Computed values

DFT (PBE) gives L10 CoPt (P4/mmm) (spins ferromagnetic) a product of resistivity and electron mean free path, averaged over directions of 6.257 10⁻¹⁶ Ω m², a resistivity–mean free path product in the basal plane of 5.876 10⁻¹⁶ Ω m² and a bulk resistivity × MFP, c direction of 7.190 10⁻¹⁶ Ω m². r2SCAN meta-GGA gives tetragonal Ba4CaSn5O15 (P4/mmm) (remark: doubtful) a direction-averaged hole mass m_h (harmonic mean) of 1.240 m_0. PET-OMat-S (machine-learned potential) gives zinc-blende CdSe (-3% axial strain in the [001] direction) (remark: without LO-TO splitting) an ω_max(Γ) of 158 cm⁻¹. In the lab, unstrained CdSe (zincblende, F-43m) shows a zone-centre TO phonon of 169 cm⁻¹ (300 K). DFT (PBEsol) predicts that cubic Nb4C3N (Pm-3m) (remark: doubtful) has a DOS near E_F (about ±0.2 eV) of 0.367 states/eV per atom. DFT (PBE) gives InAl3Sb4 (Pmm2) a conduction-band effective mass of 0.05 m_0. PBE+D3(BJ) predicts that trigonal MoVS4 (P-3m1) (-0.5% axial strain in the [1-100] direction) has a total magnetic moment per atom of 0.13 μB/atom. DFT (PBE) gives rhombohedral LaYAl2O6 (R32) (-2% axial strain in the [0001] direction) a unit-cell parameter a of 5.382 Å, a length of lattice vector c of 12.74 Å, a density of 5.888 g/cm³, a mean nearest-neighbour distance of 1.998 Å, a smallest first-neighbour distance of lanthanum of 2.409 Å and a longest La–X distance (X = first-shell neighbor) of 2.409 Å. SevenNet-l3i5 (machine-learned potential) predicts that tetragonal Ga3B2N5 (I-4m2) (shear strain of +4.5% between the [001] and [110] directions) has an energy difference ΔE with respect to the unstrained lattice of 8.770 meV atom⁻¹ and a τ of 6.800 GPa.